formula; symmetry; system; theory; remark; vacuum work function [eV]
Hf4AuGeN2; P-6m2; (11-20) surface, 4.8 Å film; DFT-LDA; -; 3.30
MgScHf; -; (100) film, about 8 Å thick, with Ag for the outermost Mg; DFT (PBEsol); -; 3.49
CHf2Se; P6_3/mmc; (11-20) surface plane, 8.5 Å thick film; DFT (PBEsol); -; 3.75
V2W; P63/mmc; (10-10) surface, 4.2 Å film; DFT (PBEsol); -; 4.44
NbSi6W2; I4/mmm; (110) surface plane, 4.5 Å thick film; DFT (PBEsol); -; 4.43
CeCu2LiP2; P-3m1; (11-20) surface plane, 7.9 Å thick film; DFT (PBEsol); -; 3.39
PdSr2; I4/mcm; (100) surface plane, 14.9 Å thick film; HISS; -; 2.36
Mn5Ta4V; P4/mmm; (101) surface plane, 8.8 Å thick film; r2SCAN+rVV10; -; 3.96
AlCoTi; Cmcm; (001) surface plane, 10.0 Å thick film; mBEEF; -; 4.18
Fe5Rh; -; thin (100)-oriented layer, approx. thickness 13 Å, Cu instead of the outermost Fe; HSE06 hybrid DFT; -; 4.21
BiNiSn; -; thin (11-20)-oriented layer, thickness t ≈ 8 Å (ordered-cell indices), In substitution at the outermost Sn sites; DFT (PBEsol); -; 4.42
InMgScZn; F-43m; (110) surface plane, 7.2 Å thick film; HISS; -; 4.14
Ba2Au2Sn; Immm; (010) surface, 9.6 Å film; BEEF-vdW; -; 3.49
Hf3MnZr2; Cmmm; (100) surface plane, 9.7 Å thick film; TM; -; 3.96
CoGaMn; I4mm; (100) surface plane, 5.9 Å thick film; r2SCAN meta-GGA; -; 3.78
Au2In3PtY3; P-62m; (10-10) surface plane, 13.3 Å thick film; DFT (PBEsol); -; 3.59
HfZn3Zr2; P4/mmm; (110) surface plane, 7.0 Å thick film; AM05; -; 3.43
NiAl2; I4/mmm; (100) surface, 8.0 Å film; HSE06 hybrid DFT; -; 4.67
BiCs2F6; Fm-3m; (111) surface plane, 21.5 Å thick film; DFT-LDA; -; 5.97
Pt3Si3Ti2Zr; P3m1; (11-20) surface plane, 6.3 Å thick film; DFT (PBEsol); -; 4.13
MoW; Fd-3m; (111) surface plane, 14.5 Å thick film; HSE06 hybrid DFT; -; 4.24
CuPt2Sc4Zn; R-3m; (11-20) surface plane, 11.5 Å thick film; HISS; -; 3.77
TaMoS2Se2; -; P substituting for S (next to 2 Mo and 1 Ta) in a sheet, 1 in 12; DFT (PBEsol); doubtful; 5.62
HfNiGe; P63mc; (11-20) surface, 8.1 Å film; WC; -; 4.10